Calculated properties

wurtzite AlN, Pd_Al, charge -2, spin 1/2, about Cs symmetry, nucleus: Al with 4 N at 1.81 to 1.91 Å, 3.2 Å from the atom with the most spin / DD-PBE0 on HSE06 geometries (remark: the isotropic part lacks core polarization) / ²⁷Al isotropic hyperfine coupling constant: 2.89 MHz / axial part b of the aluminum-27 hyperfine interaction (A∥ = A_iso + 2b): 0.49 MHz
α-Al2O3 (space group R-3c), Ca on Al's site next to Hf on Al's site, charge +2, spin 1, about C1 symmetry, nucleus: Al with 6 O at 1.79 to 2.20 Å, 2.2 Å from the atom with the most spin / PBEsol on HSE06 geometries (remark: the isotropic part lacks core polarization) / ²⁷Al isotropic hyperfine coupling constant: -6.74 MHz / axial part b of the aluminum-27 hyperfine interaction (A∥ = A_iso + 2b): 0.07 MHz